DFT results

Q: What does r2SCAN+rVV10 give for a surface O atom (bonded to 4 Hf; 2.9 Å below the surface's top heavy atom; one of 8 alike) of aminated monoclinic HfO2(001), with 3.8 bridging NH2 and 3.8 bridging OH per nm² (remark: the surface is metastable, as it has a lower form)?
A: The minimum bond distance r_min(O–Hf) is 2.13 angstrom and the largest bonded O–Hf distance is 2.27 angstrom.